With HSE, we obtain for AgMgInI6 (space group R3, rhombohedral) a calculated smallest direct gap of 2.28 eV.
Calculations on NaZn2ScS4 (space group P3m1, trigonal) with r²SCAN yield a direction-averaged phonon thermal conductivity of the isotopically pure crystal at 300 K from the Boltzmann transport equation with r2SCAN of 5.89 W m⁻¹ K⁻¹ and a 4-phonon to total scattering rate ratio for heat-carrying modes (phonon BTE, r2SCAN, 300 K) of 9 %.
With r2SCAN, of the electrons alone, at long wavelengths, we obtain for α-aluminium arsenate a refractive index (RI) of 1.602 and an optical anisotropy Δn of 0.014. In the lab, it shows a refractive index of 1.596 (trigonal, at 589.6 nm).
With r2SCAN, for the best-conducting or the mean polarisation, we obtain for heazlewoodite (trinickel disulfide) (remark: above a zero of ε1 at 0.38 eV that is too damped to count) a ħω_p of the lowest plasmon (most conductive polarisation or polarisation average) of 22.29 eV.